DFT results

[r²SCAN+rVV10] a free-standing (100) film of 6 cation layers cut from polar orthorhombic (Pca21) HfO2, polar axis c, with 4 H2O taken up on each face per 25 Å² cell (remark: not checked against measurements): mean bond distance from surface O to its 3 nearest-neighbor cations = 2.12 Å, average q_Bader of surface O bound to 3 cations = -1.33 e, average bond length d_avg between surface OH and its 1 coordinating cation = 2.14 Å, average Bader charge on surface OH species coordinated to 1 metal atom = -0.70 e, ⟨M–OH⟩ bond length for surface OH shared by 2 metal centers = 2.13 Å, mean Bader charge q_B of surface OH species shared by 2 metal centres = -0.67 e
[r²SCAN+rVV10] unsupported 3-cation-layer (111) slab cleaved from ferroelectric o-Hf₀.₅Zr₀.₅O₂ (Pca21), polar axis along c, alternating Hf and Zr planes, 4 H₂O adsorbed per 45 Å² surface cell on each side (remark: not checked against measurements): mean d(M–O_3c) at the P⁻ surface = 2.11 Å, mean net atomic charge from Bader analysis for oxygen bonded to 3 cations on the face at the negative end of the polarisation = -1.31 e, mean d(M–O_4c) at the P⁻ surface = 2.18 Å, mean net atomic charge from Bader analysis for oxygen bonded to 4 cations on the face at the negative end of the polarisation = -1.34 e, average cation–OH bond length for 1-fold coordinated OH on the negative polar surface = 2.09 Å, average Bader charge q_B of OH attached to 1 cation on the negatively polarised face = -0.67 e